RPBE//rev-vdW-DF2 predicts that CH3C(CH3)NH on the Al-terminated (10-11) surface of Ni2Al3 (remark: the same calculation in rev-vdW-DF2 missed its lab check on binding energies) has an adsorption Gibbs free energy ΔG_ads(T, p) at T = 200 °C and p = 10 Pa, harmonic approximation of 0.06 eV, an adsorption Gibbs free energy ΔG_ads(T, p) at T = 300 °C and p = 10 Pa, harmonic approximation of 0.36 eV and an adsorption Gibbs free energy ΔG_ads(T, p) at T = 400 °C and p = 10 Pa, harmonic approximation of 0.64 eV.